- Na7Be8MnSiO4(AsO4)7 (I-4): DFT (r2SCAN) (remark: the magnetic order is undecided) max. atomic moment 4.20 Bohr magnetons, net magnetization 0.09 T, energy of the lowest non-ferromagnetic order relative to the ferromagnetic state 0.0 meV per magnetic atom
- cubic Fe₄Co₃Ir (Im3̄m): DFT (r2SCAN) max. atomic moment 3.20 Bohr magnetons, net magnetization 2.27 T, abs((N_↑ − N_↓)/(N_↑ + N_↓)) at E_F 35 %, energy of the lowest non-ferromagnetic order relative to the ferromagnetic state 195 meV per magnetic atom
- Tc5CoIr2 (Amm2): DFT (r2SCAN) max. atomic moment 1.18 Bohr magnetons, net magnetization 0.00 T, abs((N_↑ − N_↓)/(N_↑ + N_↓)) at E_F 0.00 %, energy of the lowest non-ferromagnetic order relative to the ferromagnetic state -29 meV per magnetic atom
- trigonal Ba₂Y₈Fe₁₃ (P3̄m1): DFT (r2SCAN) max. atomic moment 2.77 Bohr magnetons, net magnetization 0.52 T, abs((N_↑ − N_↓)/(N_↑ + N_↓)) at E_F 53 %, energy of the lowest non-ferromagnetic order relative to the ferromagnetic state 9 meV per magnetic atom